First-principles data

* 6-coordinate surface site on α-AlF3(01-12), reaction Al(C2H5)* + 2 F* → Al vacancy + AlF2(C2H5)(g) at a top Al atom (originally bonded to 6 F), periodic surface cell, 1.92 nm² in area: HSE06-D3(BJ)//r2SCAN+rVV10 (remark: not checked against measurements) desorption energy of the etch product 5.00 eV
* (10-14) surface of MnCl2, reaction Mn(NMe3)* + 2 Cl* → Mn vacancy + MnCl2(NMe3)(g) at a top Mn atom (originally bonded to 5 Cl), periodic surface cell, 1.58 nm² in area: r2SCAN+rVV10 (remark: not checked against measurements) desorption energy of the etch product 2.75 eV
* (10-10) surface of LaCl3, reaction La(dmae)2* + Cl* → La vacancy + LaCl(dmae)2(g) (dmae = 2-dimethylaminoethoxide) at a top La atom (originally bonded to 8 Cl), periodic surface cell, 1.96 nm² in area: HSE06-D3(BJ)//r2SCAN+rVV10 (remark: not checked against measurements) desorption energy of the etch product 5.25 eV
* HfF4(-111), reaction Hf* + 4 F* → Hf vacancy + HfF4(g) at a top Hf atom (originally bonded to 6 F), 1.78 nm² cell: HSE06-D3(BJ)//r2SCAN+rVV10 (remark: not checked against measurements) desorption energy of the etch product 2.79 eV
* fluorinated m-HfO2(-111) with 18.3 F/nm², reaction Hf(Me2amd)* + 3 F* → Hf vacancy + HfF3(Me2amd)(g) (Me2amd = N,N'-dimethylacetamidinate) at a top Hf atom (originally bonded to 6 F; already out on the surface, 6.3 Å from its lattice site), after surface restructuring, in a cell of 1.31 nm²: ωB97M-V//r2SCAN+rVV10 (remark: not checked against measurements; the surface has many rebuilt forms, and lower ones may exist; the surface is metastable, as it has a lower form) desorption energy of the etch product 2.75 eV
* fluorinated α-Al2O3(0001), with 10.2 F per nm², reaction Al(NMe3)* + 3 F* → Al vacancy + AlF3(NMe3)(g) at a top Al atom (originally bonded to 3 F and 3 O), in a rebuilt form of the surface, 1.37 nm² cell: ωB97M-V//r2SCAN+rVV10 (remark: not checked against measurements; a state may be metastable; the surface has many rebuilt forms, and lower ones may exist) desorption energy of the etch product 4.45 eV
* ScF3(100) at its sixfold site, reaction Sc(Me2amd)* + 2 F* → Sc vacancy + ScF2(Me2amd)(g) (Me2amd = N,N'-dimethylacetamidinate) at a top Sc atom (originally bonded to 6 F), 1.62 nm² cell: RPBE//r2SCAN+rVV10 (remark: not checked against measurements; includes a rearrangement of the surface; the vacancy's form may be peculiar to r2SCAN+rVV10) desorption energy of the etch product 3.61 eV
* fluorinated (111) surface of cubic bixbyite In2O3, 3.4 F atoms/nm², reaction In(NH2)2* + F* → In vacancy + InF(NH2)2(g) at a top In atom (originally bonded to 3 O and 3 F), periodic surface cell, 1.78 nm² in area: r2SCAN+rVV10 (remark: not checked against measurements) desorption energy of the etch product 6.07 eV